First-principles data

Crystal	Space group	System	Method	Remark	Electron work function [eV]	experimental value
Ti2GaAl	Pmmm, orthorhombic	(110)-oriented surface, 9.2 Å film	PBEsol+SOC	-	4.38	-
B2 RuTi	Pm-3m	(110) surface, 8.6 Å film	BLYP	-	4.23	-
SnGe	-	slab model of the (100) surface, about 11 Å thick	PBE	-	4.16	-
Ge3C	P63mc	(10-10) surface, 12.5 Å film	LDA	-	4.91	-
WGeSi	Cm, monoclinic	(010)-oriented surface, 6.9 Å film	r2SCAN	-	4.36	-
WMoB2	I-4m2	(100) surface, 7.8 Å film	PBEsol	-	4.64	-
tetragonal tungsten monoboride	-	(110)-oriented surface, 4.4 Å film	r2SCAN	-	4.63	-
Hf	-	(10-10) film, about 11 Å thick, with W for the outermost Hf	PBE	-	4.64	-
Nb3CN2	Amm2, orthorhombic	(010)-oriented surface, 4.6 Å film	PBEsol	-	4.23	-
CoNi4	C2/m, monoclinic	(001)-oriented surface, 10.5 Å film	WC	-	4.43	-
rhombohedral antimony	-	(11-20)-oriented surface, 4.4 Å film	LDA	-	4.38	Sb (rhombohedral, R-3m): work function 4.6 eV
TaFeP	Pnma, orthorhombic	(001)-oriented surface, 6.9 Å film	PBEsol	doubtful	4.34	-
CoNi3Si4	-	slab model of the (100) surface, about 8 Å thick (on the ordered crystal's own axes)	PBE	-	5.02	-
Nb3Mo4	C2/m, monoclinic	(110)-oriented surface, 9.2 Å film	r2SCAN	-	3.70	-
TiNiAl2	I4/mmm, tetragonal	(100)-oriented surface, 6.5 Å film	PBE	-	4.20	-
LiAg2Cd	P4/mmm, tetragonal	(110)-oriented surface, 4.5 Å film	PBE+D3(BJ)	-	3.50	-
LaYTe6	Amm2, orthorhombic	atomically thin sheet, 2 layers	LDA	-	5.23	-
WMoSi4	-	slab model of the (100) surface, about 8 Å thick ({001} on the underlying tetragonal axes), with Ge for the outermost Si	PBEsol	-	4.52	-
InAl3AsBi3	Cm, monoclinic	(010)-oriented surface, 6.6 Å film	PBEsol	-	4.69	-
RhPtAl2	P4/mmm, tetragonal	(110)-oriented surface, 8.8 Å film	LDA	-	4.81	-
NiCu3	Pmmm, orthorhombic	(110)-oriented surface, 6.2 Å film	PBEsol	-	4.89	-
Ta4NbC5	-	slab model of the (100) surface, about 9 Å thick ({211} on the underlying cubic axes), with W for the outermost Ta	optB86b-vdW	-	4.98	-
AlB2-type zirconium diboride	-	(11-20)-oriented surface, 4.7 Å film	r2SCAN	-	3.99	ZrB2 (P6/mmm): work function 3.7 eV (probably effective work function, type uncertain, thermionic emission)
PtAuIn4	R-3m, rhombohedral	(11-20)-oriented surface, 9.3 Å film	PBE	-	4.30	-
CaCo2Ge2	I4/mmm, tetragonal	(101)-oriented surface, 7.4 Å film	PBE	-	4.26	-
beta-molybdenum disilicide	-	(11-20)-oriented surface, 3.8 Å film	r2SCAN+D3(BJ)	-	4.48	MoSi2 (I4/mmm): work function 4.73 eV
cobalt aluminide	R-3m, rhombohedral	(10-10)-oriented surface, 5.4 Å film	PBEsol	-	4.29	-
L12 lanthanum tristannide	-	(111)-oriented surface, 5.6 Å film	PBE	-	3.70	-
YMnAl	P4/nmm, tetragonal	(100)-oriented surface, 10.5 Å film	r2SCAN	-	3.63	-
Ta2NbC3	P-3m1, trigonal	(10-10)-oriented surface, 8.1 Å film	LDA	-	4.49	-
CuAl3	C2/m, monoclinic	(010)-oriented surface, 7.0 Å film	PBEsol	-	4.24	-
Ni3Fe	I4/mmm, tetragonal	(100)-oriented surface, 7.1 Å film	PBE	-	4.65	-